Cs₃LaY₂S₆ (space group C2/m)
functional: r2SCAN+rVV10
bulk modulus K: 45 GPa

C₈H₁₀CdCl₂N₄ (space group Pc)
functional: r2SCAN+rVV10
bulk modulus K: 14 GPa

VTe₃ (space group P2₁/c)
functional: r2SCAN+rVV10
bulk modulus K: 31 GPa

V4FeRu (space group P4/mmm)
functional: DFT-r2SCAN
bulk modulus K: 182 GPa

AgBi2S4 (space group Fd-3m)
functional: r2SCAN+rVV10
bulk modulus K: 64 GPa

Cs2ReF6 (space group P-3m1)
functional: DFT-r2SCAN
bulk modulus K: 26 GPa

SrLa₃Te₄ (space group Cmmm)
functional: r2SCAN+rVV10
bulk modulus K: 54 GPa

ScIrZn2 (space group Pmmn)
functional: DFT-r2SCAN
bulk modulus K: 137 GPa

Nb₂Se₃S (space group P-6m2)
functional: r2SCAN+rVV10
bulk modulus K: 47 GPa

Zr₅Co₄Pt (space group P4/mmm)
functional: DFT-r2SCAN
bulk modulus K: 139 GPa

CuCo3S8 (space group R-3)
functional: DFT-r2SCAN
bulk modulus K: 109 GPa

PtCuAu2 (space group P4mm)
functional: DFT-r2SCAN
bulk modulus K: 180 GPa